crystal, case, functional, remark, result
clean Si(001)-2×1 treated in a periodic cell of four dimers, "reaction SiH2Cl2(g) → SiHCl2* + H* (dissociative adsorption) at the two atoms of one dimer (bare Si and bare Si), 1.18 nm² supercell", HSE06-D3(BJ)//r2SCAN+rVV10, not checked against measurements, adsorption energy before reaction (negative if bound) -0.59 eV; reaction energy (from the separated reactants to the product) -2.61 eV
hydroxylated α-cristobalite SiO2(101) with 4.9 single silanols per nm², "reaction Y-O-H* + Hf(NMe2)4 → Y-O-Hf(NMe2)3* + HNMe2 (next cycle's ligand exchange; following O-H* + YCp3 → O-Y(C5H5)2* + CpH and then O-Y(C5H5)2* + H2O → O-Y(C5H5)(OH)* + CpH and then O-Y(C5H5)(OH)* + H2O → O-Y(OH)2* + CpH; the grafted Y is bonded to three O and one OH of the surface), 1.63 nm² supercell", ωB97M-V//r2SCAN+rVV10, "not checked against measurements; a surface group had already gained or lost an atom, unlike in the equation; the reference surface relaxed to a lower form; the starting fragment isn't quite the equation's", "adsorption energy before reaction (negative if bound) -1.84 eV; reaction energy (from the separated reactants to the adsorbed products, before desorption) -2.53 eV"
(100)-(2×1) Si0.5Ge0.5 with one H on each dimer atom, "etch step (*Ge)2(*SiH)GeH + HCl(g) → (*Ge)2(*SiH)GeCl + H2(g) (HCl replacing H), 1.22 nm² supercell", RPBE//r2SCAN+rVV10, not checked against measurements; one random arrangement of the alloy, "adsorption energy before reaction (negative if bound) 0.14 eV; reaction energy (from the separated reactants to the separated products) -0.56 eV; reaction energy (from the separated reactants to the adsorbed products, before desorption) -0.54 eV; desorption energy of the gaseous product -0.02 eV"
(111) surface of germanium with every outermost atom terminated by a single hydrogen atom, "etch step (*Ge)3GeH + CF2(g) → (*Ge)2GeH-CF2-*Ge (CF2 inserting into the Ge-Ge back bond), cell area 1.25 nm²", RPBE//r2SCAN+rVV10, not checked against measurements, adsorption energy before reaction (negative if bound) 0.11 eV; reaction energy (from the separated reactants to the product) -0.07 eV
"β-Si3N4 (0001) surface with NH2 and NH densities of 6.0 and 6.0 nm⁻², respectively", "reaction N-Hf(NMe2)3* + NH3 → N-Hf(NH2)(NMe2)2* + HNMe2 (co-reactant's ligand exchange; following N-H* + Hf(NMe2)4 → N-Hf(NMe2)3* + HNMe2; the grafted Hf is bonded to one NH and one NH2 of the surface), 1.50 nm² supercell", RPBE//r2SCAN+rVV10, not checked against measurements, "adsorption energy before reaction (negative if bound) -0.30 eV; reaction energy (from the separated reactants to the separated products) -0.51 eV; reaction energy (from the separated reactants to the separated products, at the best site found) -0.38 eV; reaction energy (from the separated reactants to the adsorbed products, before desorption) 0.14 eV; desorption energy of the gaseous product -0.65 eV"
otherwise H-passivated 4H-SiC(000-1) surface with bilayer-high steps, "reaction GeH4(g) → GeH3* + H* (dissociative adsorption; GeH3 goes to the C atom and H to the Si atom) at an atom of a step's edge and a top atom bonded to it (bare Si and bare C), 2.62 nm² supercell", RPBE//r2SCAN+rVV10, not checked against measurements, adsorption energy before reaction (negative if bound) 0.18 eV; reaction energy (from the separated reactants to the product) -2.09 eV
F-terminated m-HfO2(-111) (18.3 F nm⁻²), "ligand transfer F* + HI → I* + HF, which hands I to a top Hf atom (originally bonded to 5 F and 3 O), 1.31 nm² supercell", HSE06-D3(BJ)//r2SCAN+rVV10, "not checked against measurements; the starting site has a lower form; the surface is metastable, as it has a lower form", "adsorption energy before reaction (negative if bound) -0.46 eV; reaction energy (from the separated reactants to the separated products) 0.38 eV; reaction energy (from the separated reactants to the adsorbed products, before desorption) 0.07 eV; desorption energy of the gaseous product 0.31 eV"